DFT results

Formula, Symmetry, Case, Functional, Result
BeSe, -, sheet, DFT-PBEsol, ionisation energy 5.66 eV
orthorhombic gadolinium gallium oxide Gd₃GaO, C222, "Al dopant on a Ga site (Al_Ga), 1 in every 6 substituted", hybrid DFT (HSE06), net spin magnetic moment per cell 0.077 μ_B; largest local magnetic moment (spin contribution) 7.092 μ_B